Computed values

| compound | symmetry | system | theory | electron effective mass [mₑ] |
|---|---|---|---|---|
| SbNO | I2_12_12_1 | -1.5% uniaxial strain along [001] | hybrid DFT (HSE06) | 0.46 |